Calculated properties

| Compound | Space group | Functional | Result |
|---|---|---|---|
| PbTlPt | F-43m, no. 216 | r2SCAN | cell volume per atom 25.1 Å³/atom |
| V3CeCa3KO13 | P-1, no. 2 | r2SCAN+U | E_f -2.99 eV/atom |